We ran HSE06+D3 on a sheet of Mg2Al2S2Se3 [P-3m1] (1 layer) and found that its mean distance to the nearest neighbour is 2.372 Å, its height between the outermost atoms is 12.28 Å and its lattice constant a is 3.802 Å. We ran r2SCAN+D3(BJ) on a Ca3BaGe2(110) slab [Pmc21] (slab thickness = 8.6 Å) and found that its ionization energy is 2.39 eV. When GaAlIn2Se4 [Pm] is calculated with PBEsol, the energy of formation is -0.50 eV/atom. When lithium replacing copper (LiCu) (next to 4 Al and 4 Cu) in β1-AlCu3 [Fm-3m] (doped with 8.33% lithium) is calculated with PBEsol (remark: doubtful), the density of states within about 0.4 eV of the Fermi level is 0.294 states/eV per atom. We ran HSE06 on the (110) surface of SrV3O8 [C2/m] (14.0 Å film) and found that its net moment is 0.08 μB/atom. When CoSmGe [Pnma] is calculated with MACE-MPA-0 (machine-learned potential), the shear modulus (Hill average) is 52.06 GPa, the Young's modulus (Hill average) is 132.7 GPa, the Poisson's ratio (Hill average) is 0.275, the longitudinal speed of sound in a polycrystal is 4.419 km/s, the transverse speed of sound in a polycrystal is 2.463 km/s and the elastic Debye temperature is 310.5 K. We ran LDA on a tetragonal rutile tin dioxide(101) slab (slab thickness = 8.0 Å) (remark: doubtful: it includes the strain energy of another functional's geometry) and found that its surface energy is 1.91 J/m2. We ran PBEsol+D3(BJ) on a neutral Cu interstitial in Bi3SbSTe5 [Cm] (30-atom cell, from the pure elements) (remark: doubtful: it includes the strain energy of another functional's geometry) and found that its defect formation energy is 0.71 eV. We ran vdW-DF3-opt2 on IrTi2Zr [Ama2] and found that its theoretical band gap is 0.00 eV. We ran PBEsol on the (10-10) face of BaHfS3 (barium hafnium sulfide) [R-3c] (slab thickness = 8.1 Å) and found that its surface energy is 0.59 J/m2. When SrTeO4 (strontium tellurate) [P2/c] is calculated with TPSS, the hole mass (harmonic mean over directions) is 2.595 m_e. When Si substituting for O (site 3 of 4) in YInO3 [P63cm] (1 in 18) is calculated with r2SCAN+D3(BJ)-ATM, the substitution energy is 9.01 eV. When the (100) surface of SrAuP [I-4m2] (4.3 Å film) is calculated with r2SCAN, the work function is 2.67 eV. We ran HSE06 on a Zn2Hg2CdSe5(100) slab [Imm2] (slab thickness = 6.2 Å) and found that its theoretical band gap is 1.66 eV. When silver replacing polonium (AgPo) in PoSe3 [Im-3m] (1 of 16 replaced) is calculated with r2SCAN+rVV10 (remark: doubtful: the cells may differ in a second way, such as a distortion that only some of them made, so their differences needn't come from the stated change), the substitution energy is -1.28 eV. When InSb3SeSTe4 [Pm] is calculated with rev-vdW-DF2, the energy of mixing from InSb3S2Te4 and InSb3Se2Te4 in the Pm structure is 1.662 meV/atom. When the (101) surface of ScNi2Cu4 [I4/mmm] (11.2 Å film) is calculated with LDA (remark: doubtful: it includes the strain energy of another functional's geometry), the surface energy is 2.20 J/m2. When a Mg2BN2Br(010) slab [C2/c] (slab thickness = 9.9 Å) is calculated with HSE12s (remark: doubtful: it includes the strain energy of another functional's geometry), the surface energy is 0.81 J/m2. We ran SG4 on Pb4Ni3La4 [R3] and found that its density of states within about 0.4 eV of the Fermi level is 0.781 states/eV per atom. We ran r2SCAN on Ta substituting for Nb in Nb2Co2GaSb [I-42d] (1 in 8) and found that its lattice constant a is 5.816 Å, its lattice constant c is 11.60 Å, its mean distance from the doped site to its 10 nearest neighbours is 2.747 Å and its change in volume per atom is -0.058 %. We ran r2SCAN on a neutral vacant silicon site (VSi) (site 2 of 13) in Ge2Si13C [Cm] (supercell size: 32 atoms, reference: pure elements) (remark: doubtful: it includes the strain energy of another functional's geometry) and found that its defect formation energy is 2.32 eV. We ran r2SCAN on cadmium replacing indium (CdIn) in In3AuRh2Y3 [P-62m] (doped with 11.1% cadmium) (remark: doubtful: the k-mesh, or the interpolation on it, may be too coarse) and found that its lattice constant a is 7.575 Å and its lattice constant c is 3.934 Å. When a Zn2Ag2TeO6(010) slab [C2/m] (slab thickness = 13.8 Å) is calculated with r2SCAN, the surface energy is 0.68 J/m2. When the (100) surface of Au4CuGa [Cmmm] (8.3 Å film) is calculated with vdW-DF3-opt2 (remark: doubtful), the work function is 5.10 eV. When a neutral oxygen interstitial (O_i) in Cd3S2Se [Immm] (supercell size: 30 atoms, reference: pure elements) is calculated with LDA (remark: doubtful: it includes the strain energy of another functional's geometry), the defect formation energy is -1.50 eV. We ran PET-OMat-S (machine-learned potential) on Y2LaMg2 [Cmcm] and found that its volume is 29.9 Å³/atom. We ran r2SCAN on Au15Pt [P-6m2] and found that its energy of formation is 0.01 eV/atom. We ran HSE12 on a NbTa2VC4(11-20) slab [R-3m] (slab thickness = 6.2 Å) and found that its theoretical band gap is 0.00 eV. We ran r2SCAN on antimony replacing calcium (SbCa) in CaTeO4 (calcium tellurate) [P2/c] (1 of 8 replaced) (remark: doubtful: two programs disagree under PBEsol) and found that its substitution energy is 6.45 eV. When sodium replacing platinum (NaPt) in PtTe [R-3m] (1 of 14 replaced) is calculated with optB88-vdW, the density of states within about 0.4 eV of the Fermi level is 0.498 states/eV per atom. We ran HISS+SOC on a HfBaAs2(11-20) slab [R-3m] (slab thickness = 8.0 Å) and found that its theoretical band gap is 0.95 eV. We ran SevenNet-l3i5 (machine-learned potential) on Sc3Zr2N4 [R-3m] and found that its shear modulus (Hill average) is 75.27 GPa, its Young's modulus (Hill average) is 194.6 GPa, its elastic constant C11 is 298.3 GPa, its elastic constant C12 is 117.9 GPa, its elastic constant C13 is 86.44 GPa and its elastic constant C33 is 243.8 GPa.